Computed values

At the hybrid DFT (HSE06) level, MnAl6 in Cmcm (+3.6% shear strain between [001] and [100]) shows an electronic DOS in a window of about ±0.4 eV centered on the Fermi energy of 0.221 states/eV per atom.
According to r2SCAN+rVV10, Nb₉AsO₂₅ in P4/n has a hole eff. mass (directional harmonic avg.) of 3.978 m0.
According to MVS, C₂₈H₁₄O₆ in P2₁/c (under 4 GPa pressure) has an average electron effective mass of 1.91 m0.
At the mBJ level, Ba₂La₂O₅ in P2₁/c ((001)-plane biaxial strain: -0.75%) shows a computed direct band gap of 4.714 eV.